crystal; symmetry; case; method; remark; result
In-Ga-Zn oxide (amorphous, 1:3:2 metal atomic ratio); -; "Ga atom (bonded to 4 O; 3.27 Å from the defect) at interstitial H (charge +1; as a hydroxyl; nearest metals Ga at 2.5 Å, In at 2.6 Å, Zn at 2.7 Å, Ga at 2.9 Å and Ga at 3.3 Å)"; DFT (r2SCAN); "such values missed their lab check; a learned potential made the glass"; "quadrupole coupling C_Q of ⁷¹Ga 17.4 MHz; field-gradient asymmetry η 0.45"
a-SiC:H with 42 at.% H (modeled as Si40C44H60); -; one H2 molecule, at one cell's lowest site, centred 2.37 Å from the nearest atom of the undisturbed glass, closest contact H to H 2.11 Å, at rest; r²SCAN+rVV10; the glass is a bond-switching model; "harmonic wavenumber of the guest with the glass held still (highest mode) 4330 cm-1; harmonic wavenumber of the guest with the glass held still (2nd highest mode) 410 cm-1; harmonic wavenumber of the guest with the glass held still (3rd highest mode) 300 cm-1; harmonic wavenumber of the guest with the glass held still (4th highest mode) 260 cm-1; harmonic wavenumber of the guest with the glass held still (5th highest mode) 200 cm-1; harmonic wavenumber of the guest with the glass held still (6th highest mode) 130 cm-1"
amorphous InGaZnO4 (cooled at 270 K/ps); -; "Ga atom (with a share of the trapped electrons; neighbours O at 1.86, 1.87 and 1.90 Å; nearest metal Ga at 2.37 Å; 4.18 Å from the defect) at interstitial H (charge -1; as a hydroxyl; nearest metals Ga at 2.3 Å, Ga at 2.6 Å, In at 2.9 Å, Ga at 2.9 Å and Zn at 3.0 Å)"; LAK ΔSCF on r²SCAN geometries; "not checked against measurements; a learned potential made the glass; metals trap two of the electrons, and in HSE06 such forms are almost never as stable as charge +1; includes a lasting rearrangement of the glass; without the cell's charged background, about 0.2 eV higher per unit of positive charge"; core-level Ga 2p binding-energy shift (relative to its element's mean in the defect-free film) -0.45 eV
gas-phase reaction SiH3Cl → SiH3 + Cl; -; -; PBE0-D3(BJ); -; "Si-Cl distance to the leaving ligand in the reactant 2.055 Å; total Wiberg-Mayer bond order to the leaving ligand 0.91; relaxed force constant of the bond that breaks 284 N/m; Bader charge on the leaving ligand in the reactant -0.77 e; electronic dissociation energy to unrelaxed fragments 455 kJ/mol"
pristine (110) facet of W; -; ordered monolayer of the phosphonic acid C6H6F9O3P (R-PO(OH)2 → RPO3H* + ½ H2, R = 1H,1H,2H,2H-perfluorohexyl), 2.36 molecules per nm², 1 per cell; optB88-vdW on rev-vdW-DF2 geometries; not checked against measurements; reaction energy per molecule (from the uncoated surface and the gas, negative if favourable) -3.10 eV
AlH2(CH3)(a) → AlH2(a) + CH3(a), IrAl(110), Al/Ir termination; -; -; harmonic transition-state theory on rev-vdW-DF2; "this method missed its lab check on barriers; the barrier may be far too high, as the path may not begin at the reactant's lowest pose"; log10 of the reaction probability per collision from the gas (300 °C) 0.0
BN adsorbate on the silicon-terminated (112) face of tetragonal-phase WSi2; -; -; RPBE//rev-vdW-DF2; "the same calculation in rev-vdW-DF2 missed its lab check; the surface itself rearranges"; formation energy (against BH3(g), NH3(g) and H2(g)) 0.03 eV
Si(110), with one H on each top Si atom; -; etch step (*Si)(*SiH)2SiH + MeOH(g) → (*Si)(*SiH)2Si(OCH3) + H2(g) (MeOH replacing H), 1.25 nm² cell; HSE06-D3(BJ)//r²SCAN+rVV10; not checked against measurements; "adsorption energy before reaction (negative if bound) -0.21 eV; reaction energy (from the separated reactants to the separated products) -0.58 eV; reaction energy (from the separated reactants to the adsorbed products, before desorption) -0.63 eV; desorption energy of the gaseous product 0.06 eV"
initially clean Ge(100)-p(2×2) with buckled dimers after adsorption of 6.3 N atoms per nm²; -; 1.28 nm² cell; HSE06//r²SCAN+rVV10; "a rebuilt layer, which a real surface needn't reach; r2SCAN+rVV10 missed its lab check on level shifts"; shift of the vacuum level from the unmodified surface (against the potential deep in the slab) -0.09 eV
gaseous W(C6H6)(CO)3; -; from the crystal with space group P21/m, 2 formula units per primitive cell; rev-vdW-DF2; -; "dipole moment 6.47 D; mean W-C bond length 2.227 Å"
the reaction CHC* → CH* + C* on Ir(111); -; -; optB88-vdW//rev-vdW-DF2; not checked against measurements; reaction energy (each species adsorbed separately) -0.68 eV
a-In-Ga-O (cation ratio In:Ga = 1:1); -; "Ga atom (neighbours O at 1.82, 1.85, 1.88 and 1.94 Å; nearest metal Ga at 2.94 Å; 4.19 Å from the defect) at interstitial H (charge 0; as H on metal; nearest metals Ga at 1.9 Å, Ga at 2.5 Å, In at 2.7 Å, Ga at 2.7 Å and In at 2.7 Å)"; LAK on r²SCAN geometries; "a learned potential made the glass; this form is never the stable one in HSE06"; "net s spin on the atom (in its PAW sphere) 0.003 electrons; net p spin on the atom (in its PAW sphere) 0.004 electrons; net d spin on the atom (in its PAW sphere) 0.001 electrons"
ordered Ga0.125Al0.875N; Cm; substitutional Ni impurity at the Al site, an ordered alloy, on the 2a site with 4 N neighbours at a mean 1.90 Å; DD-RSH-CAM; -; "distance from the Ni atom to its nearest neighbour, N (charge +1) 1.88 Å; displacement of the Ni atom from the lattice site (charge +1) 0.09 Å; distance from the Ni atom to its nearest neighbour, N (charge 0) 1.92 Å; displacement of the Ni atom from the lattice site (charge 0) 0.00 Å; distance from the Ni atom to its nearest neighbour, N (charge -1) 2.03 Å; displacement of the Ni atom from the lattice site (charge -1) 0.03 Å"
wurtzite GaN with Fe on 25% of the cation sites; -; stress-free, one quasi-random Ga36Fe12N48 cell; DFT (r2SCAN); "not checked against measurements; the gap is narrow, which makes responses unsure; an electronic state is unsure"; longitudinal sound speed along c at open circuit 7.85 km/s
anatase (titanium dioxide); -; missing O atom neighboring a H interstitial, charge +1, atom: O with 3 Ti at 1.85 to 2.01 Å, 3.8 Å from the defect; PBEsol ΔSCF on r²SCAN geometries; "such values missed their lab check; the H fills the vacancy"; core-level O 1s binding-energy shift (relative to the perfect crystal) 0.29 eV
homogeneous gas reaction in which SiF4 and Al(CH3)2Cl swap ligands to yield SiClF3 and Al(CH3)2F; -; -; ωB97X-D3(BJ); -; "transition-state entropy at 298 K and 1 bar (relative to the separated reactants, singlet path, step 2 of 2) -157.5 J/(mol K); zero-point contribution to the transition-state enthalpy (relative to the separated reactants, singlet path, step 2 of 2) 2.2 kJ/mol"